DFT results

crystal	space group	system	theory	remark	result
monoclinic hafnium oxide	-	Na-on-Hf substitution, net spin moment: 1 μB for charge 0, 0 μB for charge -1, metastable defect configuration for charge 0	r2SCAN	from an extrapolated curve; such values missed their lab check	relaxation energy in charge state 0, from the equilibrium geometry of charge state -1 1.02 eV; S (q = 0, from the q = -1 geometry) 33
wurtzite GaN	P63mc	vacancy of Ga, net spin 3 μB at charge 0 and 2 μB at charge -1	DD-r2SCAN	the spin is unsure; such values missed their lab check	relaxation energy in charge state 0, from the equilibrium geometry of charge state -1 0.53 eV; S (q = 0, from the q = -1 geometry) 12; effective phonon energy ħΩ in charge state 0, along the 0/-1 configuration coordinate 35 meV; relaxation energy in charge state -1, from the equilibrium geometry of charge state 0 0.55 eV; S (q = -1, from the q = 0 geometry) 12; effective phonon energy ħΩ in charge state -1, along the 0/-1 configuration coordinate 37 meV
beta-silicon nitride	-	Ta-on-Si substitution, total spin moment of 1 μB in the -2 charge state and 0 μB in the -3 charge state	HISS	such values missed their lab check	relaxation energy in charge state -2, from the equilibrium geometry of charge state -3 1.82 eV; relaxation energy in charge state -3, from the equilibrium geometry of charge state -2 1.39 eV
α-alumina	R-3c	Se-on-O substitution, total spin moment of 0 μB in the +6 charge state and 1 μB in the +5 charge state	r2SCAN	it has rearranged away from the named sites; an unsure charge correction; one charge would lose its carrier to a band; such values missed their lab check	relaxation energy in charge state +6, from the equilibrium geometry of charge state +5 0.93 eV; S (q = +6, from the q = +5 geometry) 22; effective phonon energy ħΩ in charge state +6, along the +6/+5 configuration coordinate 29 meV; relaxation energy in charge state +5, from the equilibrium geometry of charge state +6 1.57 eV; S (q = +5, from the q = +6 geometry) 36; effective phonon energy ħΩ in charge state +5, along the +6/+5 configuration coordinate 36 meV
4H-silicon carbide	P63mc	Fe interstitial, net spin moment: 3 μB for charge +1, 2 μB for charge 0, metastable defect configuration for charge +1	r2SCAN	such values missed their lab check	relaxation energy in charge state +1, from the equilibrium geometry of charge state 0 0.33 eV; S (q = +1, from the q = 0 geometry) 5.0; effective phonon energy ħΩ in charge state +1, along the +1/0 configuration coordinate 57 meV; relaxation energy in charge state 0, from the equilibrium geometry of charge state +1 0.34 eV; S (q = 0, from the q = +1 geometry) 4.9; effective phonon energy ħΩ in charge state 0, along the +1/0 configuration coordinate 60 meV
monoclinic zirconia	-	Ge-on-Zr substitution, total spin moment of 0 μB in the 0 charge state and 1 μB in the -1 charge state	DD-r2SCAN	one charge is never the lowest (negative U); from an extrapolated curve; such values missed their lab check	relaxation energy in charge state -1, from the equilibrium geometry of charge state 0 1.85 eV; S (q = -1, from the q = 0 geometry) 58
diamond cubic Si	Fd-3m	Au on Si's site next to interstitial F, net spin 2 μB at charge 0 and 1 μB at charge -1	HSE06	it has rearranged away from the named sites; the spin is unsure; such values missed their lab check	relaxation energy in charge state 0, from the equilibrium geometry of charge state -1 0.23 eV; relaxation energy in charge state -1, from the equilibrium geometry of charge state 0 0.17 eV
zinc-blende SiGe	F-43m	Pd-on-Si substitution, alloy with ordered site occupancy, spin-only moment 0 μ_B at charge state 0, 1 μ_B at charge state -1	r2SCAN	the same atoms are lower as another defect; the spin is unsure; such values missed their lab check	relaxation energy in charge state 0, from the equilibrium geometry of charge state -1 0.15 eV; S (q = 0, from the q = -1 geometry) 15; effective phonon energy ħΩ in charge state 0, along the 0/-1 configuration coordinate 10 meV; relaxation energy in charge state -1, from the equilibrium geometry of charge state 0 0.07 eV; S (q = -1, from the q = 0 geometry) 8.2; effective phonon energy ħΩ in charge state -1, along the 0/-1 configuration coordinate 8 meV
β-gallium oxide	C2/m	Te-on-O substitution, oxygen site having 4 gallium neighbours, mean distance 2.01 Å, excess of spin-up over spin-down worth 0 μB at charge +6 and 1 μB at charge +5, charge +5 relaxed to a metastable form	r2SCAN	it has rearranged away from the named sites; the same atoms are lower as another defect; one charge is never the lowest (negative U); an unsure charge correction; such values missed their lab check	relaxation energy in charge state +6, from the equilibrium geometry of charge state +5 1.66 eV; S (q = +6, from the q = +5 geometry) 34; effective phonon energy ħΩ in charge state +6, along the +6/+5 configuration coordinate 46 meV; effective phonon energy ħΩ in charge state +5, along the +6/+5 configuration coordinate 34 meV
α-quartz SiO2	P3221	Re on Si's site, net spin 1 μB at charge +2 and 2 μB at charge +1	HSE06	such values missed their lab check	relaxation energy in charge state +2, from the equilibrium geometry of charge state +1 1.26 eV; S (q = +2, from the q = +1 geometry) 29; effective phonon energy ħΩ in charge state +2, along the +2/+1 configuration coordinate 36 meV; relaxation energy in charge state +1, from the equilibrium geometry of charge state +2 1.29 eV; S (q = +1, from the q = +2 geometry) 27; effective phonon energy ħΩ in charge state +1, along the +2/+1 configuration coordinate 40 meV
HfZrO4 (HZO)	Pc	Cu-on-Hf substitution, net spin moment: 3 μB for charge +2, 4 μB for charge +1, metastable defect configuration for charge +2	DD-r2SCAN	the same atoms are lower as another defect; may be a broken-symmetry spin state; one charge is never the lowest (negative U); the spin is unsure; from an extrapolated curve; such values missed their lab check	relaxation energy in charge state +2, from the equilibrium geometry of charge state +1 1.12 eV; S (q = +2, from the q = +1 geometry) 35
InGaZnO4	P2/m	Li on Zn's site next to a vacancy of In, with its cations ordered, on the In site with 6 O neighbours at a mean 2.19 Å, net spin 1 μB at charge -1 and 2 μB at charge -2, in a metastable form at charge -1	r2SCAN	may be a broken-symmetry spin state; one charge is never the lowest (negative U); from an extrapolated curve; such values missed their lab check	relaxation energy in charge state -1, from the equilibrium geometry of charge state -2 0.30 eV; S (q = -1, from the q = -2 geometry) 5.3